Simulation summary

amorphous InGaZnO4 (cooled at 270 K/ps), O atom (bonded to 2 In and 2 Zn at 2.07 to 2.19 Å), defect-free, quenched sample 2 by HSE06 on r²SCAN geometries (remark: such values missed their lab check; a learned potential made the glass) → electric quadrupole coupling constant C_Q of the O-17 nucleus 3.35 MHz
C at the Mo(110)/Si-terminated 3C-SiC(111) coincidence interface, A = 0.84 nm² per solute, coincidence lattice of 6:5 surface meshes, azimuthal rotation 19.5°, SiC strained by 2.3% and 0.2% by RPBE (remark: the same calculation in r2SCAN missed its lab check; an idealized interface, with no sites tried inside the SiC; includes a transfer of charge that parted faces wouldn't have) → Rice-Wang change in work of separation per solute atom, solute on the SiC fracture surface (negative if embrittling) 0.58 eV
gas-phase dissociative ionization e⁻ + Al(OEt)2 → Al(OEt)⁺ + OEt + 2 e⁻ by B2GP-PLYP-D3(BJ)//ωB97X-D3(BJ) (remark: not checked against measurements; a structure keeps a stray imaginary mode) → thermochemical threshold Eth(0 K) 11.27 eV
Zr substituting for Hf at the 180° domain wall on (010) in ferroelectric orthorhombic (Pca2_1) Hf0.5Zr0.5O2, with the tetragonal pattern kept and the polar layers in register, cations ordered in planes that alternate along c, at +1% biaxial strain across the polar axis, charge 0, defect at (0, 0, 0) of the non-polar parent's cell, one defect per 53 Å² of wall, wall moving with oxygen staying in its cation tetrahedron by r²SCAN on r²SCAN+rVV10 geometries (remark: not checked against measurements) → energy barrier for the domain wall to step through the defect in the easier direction 0.147 eV, harder-direction activation barrier for a domain-wall step across the defect 0.172 eV, overall barrier to wall passage through the defect, lower-barrier direction 0.222 eV, largest overall uphill energy for the domain wall to get past the defect, harder of the two directions 0.223 eV, total barrier to moving the same area of domain wall with no defect present 0.203 eV
hydroxylated monoclinic ZrO2(-111) facet bearing 4.5 bridging OH groups per square nanometer, reaction [C4H9S]* + Ru(EtCp)2 → EtCp* + [C4H9S]Ru(EtCp)* (Ru(EtCp)2 = bis(ethylcyclopentadienyl)ruthenium) at a full inhibitor layer of butanethiol (bound by BuSH + OH* → C4H9S* + H2O; 3.0 per nm²), less one molecule per cell,, supercell area of 1.33 nm² by rev-vdW-DF2//r²SCAN+rVV10 (remark: not checked against measurements; the separated products may be too high) → reaction energy to the fully separated products, referenced to the separated reactants 2.80 eV
acetylacetone (enol) adsorbed on TiN(111), with a full layer of O in the places of the next N, and H on one O in three, coverage 1.08 per nm², intact by r²SCAN+rVV10 (remark: an idealized termination) → minimum H-bond length, surface O-H···O (H···acceptor distance) 1.70 Å, largest O-H bond length change upon adsorption -0.018 Å
an extra Mo atom in amorphous Si4O5N2, charge 0, mean over cells' lowest sites by r²SCAN+rVV10 on r²SCAN geometries (remark: not checked against measurements; a learned potential made the glass) → E_sol (ref. bulk Mo) 2.86 eV, solution energy with a gas-phase Mo atom as reference -3.13 eV
gaseous TeO2(OH)2⁺, doublet, cation of: dihydroxodioxotellurium by ωB97X-D3(BJ) → highest Hirshfeld spin population on one terminal oxygen atom bound to the central tellurium 0.94, Hirshfeld spin population ρs of each hydroxo group 0.00
polar orthorhombic (Pca21) HfO2 with Ni on 9.38% of the cation sites and compensating vacancies on 4.69% of the O sites, stress-free, one quasi-random Hf29Ni3O61 cell by r2SCAN meta-GGA → mean static k value at fixed strain 21.0, static dielectric constant along the long a axis at fixed strain 18.5, κ along b (static, fixed strain) 22.1, static dielectric tensor component ε33 at fixed strain, with 3 along the polar axis c 22.5
gas-phase ion-pair formation e⁻ + Ta(tBu)Cl4 → TaCl4⁻ + tBu⁺ + e⁻ by PBE0-D3(BJ)//ωB97X-D3(BJ) (remark: not checked against measurements; a ground state's spin is unsure) → thermochemical threshold Eth(0 K) 6.75 eV
[Ge(C2H4NO2)(OH)4]- (solvent: water), octahedral, singlet, ligand bound by 1 amine N and 1 carboxyl O; ligand, in any protonation state: glycinate by ωB97M-V/SMD//B3LYP-D4 with no outer waters → Wiberg bond order of the Ge–O(carboxyl) bond 0.39, Wiberg bond order of the Ge–N(amine) bond 0.38, smallest WBI between Ge and coordinated OH⁻ 0.59, highest WBI among the Ge–OH bonds 0.62
gas-phase reaction SnH3(OtBu) → SnH2 + tBuOH by transition-state theory on r²SCAN-D4//PBE0-D3(BJ) (remark: not checked against measurements) → common logarithm of the unimolecular rate coefficient in the high-pressure limit (s⁻¹), 200 °C -6.2, common logarithm of the unimolecular rate coefficient in the high-pressure limit (s⁻¹), 300 °C -2.8, common logarithm of the unimolecular rate coefficient in the high-pressure limit (s⁻¹), 400 °C -0.4
Cu(111) (clean surface), reaction CoCp2 → Co(C5H5)* + C5H5* (CoCp2 = bis(cyclopentadienyl)cobalt), 0.88 nm² surface unit cell, gas-phase pressure of 10 Pa by transition-state theory on rev-vdW-DF2//r²SCAN+rVV10 (remark: this method missed its lab check on sticking probabilities; a higher saddle may lie on the way; an unconfirmed saddle; crowded by its periodic images; the product can fall back, so it assumes a further step that takes 1 s; with estimated vibrations) → log10 of the site-normalised net rate (s⁻¹) at 150 °C, parallel reactions not considered -8.6, log10 of the site-normalised net rate (s⁻¹) at 250 °C, parallel reactions not considered -7.0, log10 of the site-normalised net rate (s⁻¹) at 350 °C, parallel reactions not considered -6.2, log10 of the site-normalised net rate (s⁻¹) at 450 °C, parallel reactions not considered -7.1
amorphous oxide with a metal composition of In:Ga:Zn = 3:1:2, In atom (bonded to 6 O at 2.04 to 2.60 Å), pristine structure from quench run 3 by r2SCAN meta-GGA (remark: such values missed their lab check, which had only other elements; a learned potential made the glass) → ¹¹⁵In quadrupolar coupling constant C_Q 233 MHz, EFG tensor asymmetry 0.20
amorphous In-Ga oxide (In:Ga = 1:5), Ga atom (bonded to 4 O; 2.43 Å from the defect) at interstitial H (charge +1; as a hydroxyl; nearest metals Ga at 2.4 Å, Ga at 2.6 Å, In at 2.7 Å, Ga at 2.9 Å and Ga at 3.6 Å) by LAK on r²SCAN geometries (remark: such values missed their lab check; a learned potential made the glass) → C_Q (e²qQ/h) of ⁷¹Ga -21.6 MHz
reaction Ir(cod)(Cp)* + H* → Ir(cod)* + CpH* on Ir(111), cod: 1,5-cyclooctadiene by r²SCAN+rVV10//rev-vdW-DF2 (remark: the same calculation in rev-vdW-DF2 missed its lab check; the path may rise further; only an estimate, as no saddle converged) → activation barrier with respect to the separately adsorbed reactants 1.31 eV